First-principles data

- the reaction AlO* → Al* + O* on Mo(110): harmonic transition-state theory on r2SCAN+rVV10//rev-vdW-DF2 (remark: the same calculation in rev-vdW-DF2 missed its lab check on barriers; the saddle has no imaginary mode on a rigid slab) log10 of the forward rate constant in s⁻¹ (200 °C) 10.3, log10 of the forward rate constant in s⁻¹ (300 °C) 10.7, log10 of the forward rate constant in s⁻¹ (400 °C) 11.0, log10 of the backward rate constant in s⁻¹ (300 °C, per site at unit coverages) 7.9
- the gas-phase reaction Hf(NEtMe)4 → Hf(NEtMe)3 + NEtMe: a collision-limit estimate on PBE0-D3(BJ) (remark: not checked against measurements) log10 of an upper bound on the high-pressure rate constant in s⁻¹ (200 °C) -20.9, log10 of an upper bound on the high-pressure rate constant in s⁻¹ (300 °C) -13.7, log10 of an upper bound on the high-pressure rate constant in s⁻¹ (400 °C) -8.6
- the gas-phase dissociation TeHMe → TeMe + H: PBE0-D3(BJ)//ωB97X-D3(BJ) (remark: not checked against measurements) bond dissociation energy at 0 K 2.62 eV
- a-InGaZnO₄ functionalized with OH at 6.9 groups/nm², C atom (in C5H8InO3; bonded to 3 H and C; one of 2 alike) of the adsorbed product of the step O-In(acac)2* + H2O → O-In(OH)(acac)* + Hacac (earlier: In(acac)3 binds at O-H and loses acac as Hacac), areal coverage of 0.86 per square nanometer: r2SCAN+rVV10 (remark: one small patch, and a learned potential made the glass; the surface is metastable, as it has a lower form; the product may have lower forms) shortest bond length C-H 1.09 Å, longest bond length C-H 1.10 Å, bond length C-C 1.50 Å, height above the adsorbate-free surface's top heavy atom 2.4 Å